DFT results

r2SCAN+D3(BJ) run on VW2MoSi8 (space group P4/mmm) finished: electronic density of states near the Fermi level (within about 0.4 eV) = 0.213 states/eV per atom
optB88-vdW run on Pd7Cu (space group Fm-3m), neutral Pd vacancy (next to 12 Pd), 32-atom cell, Pd-rich (remark: doubtful: it includes the strain energy of another functional's geometry) finished: defect formation energy = 1.05 eV
WC run on RhPt2Zn (space group I4/mmm) finished: net magnetization = 0.00 μB per atom
DFT-HSE06 run on Nb5VW4 (space group P4/mmm), (101) surface, 9.4 Å film finished: electronic density of states near the Fermi level (within about 0.2 eV) = 0.710 states/eV per atom
DFT-PBEsol run on Mg2HgZn5S8 (space group P3m1), neutral missing Zn atom (site 3 of 5), 64-atom supercell, referenced to the pure elements (remark: doubtful) finished: defect formation energy = 4.13 eV
DFT-PBEsol run on Sr2MoAlO6 (space group Fm-3m), neutral missing O atom, simulation box of 40 atoms finished: electronic density of states near the Fermi level (within about 0.4 eV) = 0.339 states/eV per atom, degree of spin polarisation around EF = 61.26 %, total spin magnetic moment of the cell = 5.946 μ_B, highest spin magnetic moment among all atomic sites = 1.048 μ_B
DFT-r2SCAN run on Mg2RuIn (space group Cmcm) finished: electronic density of states near the Fermi level (within about 0.4 eV) = 0.530 states/eV per atom
MACE-MPA-0+D3(BJ) (machine-learned potential) run on Hf2ZrS3Se3 (space group P31m) (remark: without LO-TO splitting) finished: highest-frequency Γ mode without LO–TO splitting = 306 cm⁻¹
DFT-HSE06 run on Y2Au2Pb (space group P42/mnm) (remark: doubtful: it includes the strain energy of another functional's geometry) finished: formation energy from the elements = -0.87 eV/atom
DFT-HSE06 run on Ca2Zn4Ga3Si (space group P-4m2), Al atom occupying a Zn lattice site (site 3 of 3), 1 in every 12 substituted finished: substitution energy E_sub = -0.01 eV
DFT-PBEsol run on Zr4Sn2CN (space group P-3m1) finished: volume per atom = 17.2 Å³/atom
DFT-HSE06 run on MgFe2 (space group P63/mmc), (10-10) facet, film 8.3 angstroms in thickness finished: computed bandgap energy = 0.00 eV
DFT-PBEsol run on RuAl6Si2 (space group P31m), neutral antisite Al on the Si sublattice, simulation box of 27 atoms finished: electronic density of states near the Fermi level (within about 0.4 eV) = 0.319 states/eV per atom
HSE12s run on FeAs4 (space group C2/m), (001) facet, film 9.3 angstroms in thickness finished: work function Φ = 5.15 eV
DFT-r2SCAN run on Y5CuTe4 (space group I4/m), (110) facet, film 6.7 angstroms in thickness (remark: doubtful: the average over energy may be far from the value at the Fermi level itself, and can even change the other way) finished: electronic density of states near the Fermi level (within about 0.2 eV) = 0.584 states/eV per atom
DFT-HSE06 run on YB (space group Cmcm), neutral missing B atom, simulation box of 36 atoms finished: electronic density of states near the Fermi level (within about 0.4 eV) = 0.513 states/eV per atom